DFT results

At the HSE12s level, ordered SnSe$_{0.5}$S$_{1.5}$ (space group C2) (remark: doubtful: it includes the strain energy of another functional's geometry) shows a SnSe$_2$–SnS$_2$ mixing energy (I$\bar{4}$2d endmembers as reference) of 1.763 meV per atom.